Simulation summary

1. CaWO4 in I41/a, (001) surface, ending in 2 O over CaW: r²SCAN tensile surface stress averaged over directions 1.1 N/m
2. strontium palladium iridium oxide (Sr3PdIrO6) in C2/c, no. 15, (110) facet, outermost layer SrO, subsurface O, from the bulk band edges: r²SCAN ionization energy 3.50 eV
3. Fe-Ga compound FeGa5 in I4/mcm, no. 140, (110) facet, outermost layer half a layer of Ga, subsurface Ga: r²SCAN surface energy 0.84 J/m²
4. K5AuP2 in P63/mmc, C on P's site: HSE06 transition level above valence band (+1/0) 0.63 eV, transition level below conduction band (+1/0) 0.60 eV
5. Li2CN2 in I4/mmm, O on N's site: r²SCAN with HSE06 band edges transition level above valence band (+1/0) 2.88 eV, transition level below conduction band (+1/0) 2.01 eV, transition level above valence band (0/-1) 3.58 eV, transition level below conduction band (0/-1) 1.31 eV
6. TiBr2F in Immm, no. 71: r²SCAN+U+rVV10 computed least direct gap 1.68 eV
7. strontium iron oxide (Sr3Fe2O8) in C2/m, no. 12, (110) facet, outermost layer half a layer of Sr, subsurface Sr and O, from the bulk band edges: r²SCAN ionization energy 3.47 eV
8. magnesium cadmium telluride (MgCdTe2) in Pmc21, no. 26, magnesium on the cadmium site (Mg_Cd), in the growth limit that most favours this defect: r²SCAN+rVV10 with HSE06 band edges formation energy with Fermi level at valence band top (charge 0) -0.02 eV
9. alpha-silver gallate in R-3m, no. 166, neutral gallium-site vacancy (V_Ga), Ga-rich regime: r²SCAN unrelaxed formation energy 10.00 eV
10. (001)-oriented Pr3NS3 surface in Pnma, no. 62, outermost layer S, subsurface S, Pr, Pr, Pr, NS, NS, Pr, Pr, Pr, S, S, S, S and 2 Pr, from the bulk band edges: r²SCAN (remark: 4f levels left out) ionization energy 5.60 eV
11. (110)-oriented chalcopyrite BeSiAs2 surface, outermost layer BeSiAs2, subsurface BeSiAs2, from the bulk band edges: r²SCAN electron affinity 4.03 eV
12. francium zirconium tungsten oxide (Fr2ZrW3O12) in C2, no. 5, oxygen interstitial (O_i): r²SCAN with HSE06 band edges transition level above valence band (0/-2) 2.52 eV, transition level below conduction band (0/-2) 1.86 eV